Calculated properties

1. orthorhombic V$_{2}$O$_{5}$ (No. 62): DFT (r2SCAN) net spin moment 0.00 μB per atom
2. hexagonal NbTa$_{2}$C$_{3}$ (No. 194): DFT (r2SCAN) net spin moment 0.00 μB per atom
3. orthorhombic In$_{2}$CaO$_{4}$ (No. 62): DFT (r2SCAN) net spin moment 0.00 μB per atom
4. K2SnBi (Pbcm): DFT (r2SCAN) net spin moment 0.00 μB per atom
5. Ca5V3O12 (Pnma): r²SCAN+U (remark: the magnetic order is undecided) net spin moment 0.05 μB per atom
6. LuPdGa (Pnma): DFT (r2SCAN) net spin moment 0.00 μB per atom
7. cubic AgMgLi$_{2}$ (No. 216): DFT (r2SCAN) net spin moment 0.00 μB per atom
8. tetragonal Mo$_{2}$ThGe$_{2}$C (No. 123): DFT (r2SCAN) net spin moment 0.00 μB per atom
9. tetragonal Ti$_{3}$Te$_{2}$ (No. 139): DFT (r2SCAN) net spin moment 0.00 μB per atom
10. monoclinic NbMg$_{2}$N$_{3}$ (No. 15): DFT (r2SCAN) net spin moment 0.00 μB per atom
11. triclinic Sn$_{4}$Ca$_{4}$O$_{11}$ (No. 1): DFT (r2SCAN) net spin moment 0.00 μB per atom
12. monoclinic Al$_{18}$Ni$_{9}$Mn$_{8}$W (No. 12): DFT (r2SCAN) net spin moment 0.66 μB per atom
13. LiSn2Se3 (Immm): r²SCAN+rVV10 net spin moment 0.00 μB per atom
14. Rb16Li8InAl7H48 (C2/m): r²SCANh net spin moment 0.00 μB per atom
15. orthorhombic HgPrCsTe$_{3}$ (No. 63): r²SCAN+rVV10 (remark: 4f moments left out) net spin moment 0.00 μB per atom
16. cubic Cu$_{6}$GdO$_{8}$I (No. 225): r²SCAN+U (remark: the magnetic order is undecided) net spin moment 0.19 μB per atom